At the WC level, cadmium substituting for gallium (Cd(Ga)) (site 3 of 3) in indium gallium phosphide (InGa5P6) (Pmm2, #25) (1 in 10) (remark: doubtful: it includes the strain energy of another functional's geometry) shows a substitution energy of 1.36 eV.

At the PBEsol level, palladium substituting for platinum (Pd(Pt)) in platinum copper germanide (Pt2Cu5Ge) (Pbam, #55) (1 in 8) shows a substitution energy of 0.05 eV.